r2SCAN+rVV10 run on (101) surface of α-cristobalite SiO2 with 4.9 Q³ silanols/nm², gain peak (mostly the O-C stretch of CH3 bonded to O) in the infrared difference spectrum (after less before, reacting groups only, field normal to the surface, 20 cm-1 line width) of the step O-Hf(OMe)3* + H2O → O-Hf(OH)(OMe)2* + MeOH (earlier: Hf(OMe)4 monomer binds at O-H and loses OMe as MeOH), 1.6 nm² supercell (remark: such values missed their lab check in r2SCAN+rVV10; the product may have lower forms) finished: harmonic wavenumber = 1217 cm-1